When Pm-3n W(100) on Pnma BaH2(100) is calculated with r²SCAN+rVV10, the shortest interfacial contact distance is 1.83 Å and the potential step due to the interface dipole is 1.89 eV. When the cubic NaCl(100)/tetragonal InGaP₂(001) [zincblende (100)] interface is calculated with r²SCAN+rVV10, the W_sep is 0.518 J m⁻², the shortest interfacial contact distance is 2.96 Å and the potential step due to the interface dipole is -1.21 eV. We ran r²SCAN+rVV10 on the rutile IrO₂(101)/rhombohedral LaAlO₃(10-11) interface, fit 3 and found that its shortest interfacial contact distance is 2.02 Å and its potential step due to the interface dipole is 2.15 eV. We ran r²SCAN+rVV10 on the Al₂Sc₆O (1 1 0) surface in No. 225 and found that its vacuum work function is 2.83 eV. When cubic PbS(100) grown on cubic InP(100) is calculated with r²SCAN+rVV10 with HSE06 band edges, the ΔEv (PbS relative to InP) is 0.232 eV and the ΔEc (PbS relative to InP) is -0.707 eV. We ran r²SCAN+rVV10 on AlTa₂Hf₄C₅ in No. 164 and found that its Wad on Cu(111) (r²SCAN+rVV10) is 3.46 J m⁻². When RuAl(110) deposited on LiYF₄(112) is calculated with r²SCAN+rVV10, the interfacial distance is 2.05 Å. We ran r²SCAN+rVV10 on Pb(111) deposited on V-terminated V₂AlC(0001) and found that its W_sep is 2.74 J m⁻², its W_adh (upper limit 2 × metal surface energy) is 0.931 J m⁻², its wetting angle θ is 0 ° and its interfacial distance is 2.35 Å. When GeSi4C5 in Cmc21 is calculated with HSE06, the computed band-gap energy is 3.22 eV. When GaCu₄Y in No. 65 is calculated with r²SCAN, the modulus of rigidity is 54 GPa and the Young's modulus is 141 GPa. When the cubic Li₂Te(111)/trigonal CaMg₂Sb₂(0001) interface is calculated with r²SCAN+rVV10, the W_sep is 0.904 J m⁻², the shortest interfacial contact distance is 2.78 Å and the potential step due to the interface dipole is -0.987 eV. When a CaGe contact on Si(111) is calculated with r²SCAN with HSE06 band edges, the n-type Schottky barrier is 0.648 eV and the p-type Schottky barrier is 0.471 eV. We ran r²SCAN on ThNi2RuBe2 in Cmmm and found that its net magnetic moment μ is 0.00 μB/atom. We ran r²SCAN+rVV10 with HSE06 band edges on a cubic Fe(111) contact to fluorite CaF₂(111) (remark: this method failed a lab check: a barrier's change between two metals on one substrate) and found that its n-type Schottky barrier is 2.96 eV and its p-type Schottky barrier is 6.53 eV. We ran r²SCAN on Sn₃Sr₇O₂ in No. 65 and found that its first-step aluminum uptake by weight of starting material is 4.4 %. We ran r²SCAN+rVV10 on the cubic CsF(100)/cubic InAs(110) interface, fit 2 and found that its W_sep is 0.334 J m⁻², its shortest interfacial contact distance is 2.17 Å and its potential step due to the interface dipole is -2.35 eV.